Q: What does PBEsol give for an Y dopant on a Sr site (YSr) in SrCuTeF (P4/nmm) (x_Y = 25%) (remark: doubtful: the moment doesn't fit the electron count, so bands are partly filled on this k-mesh)?
A: The M_tot per cell is 0.875 Bohr magnetons and the max. atomic spin moment ms is 0.167 Bohr magnetons.

Q: What does optB88-vdW give for Sc2SnS4 (P4/mmm) (remark: doubtful: it includes the strain energy of another functional's geometry)?
A: The formation energy per atom is -1.46 eV atom⁻¹.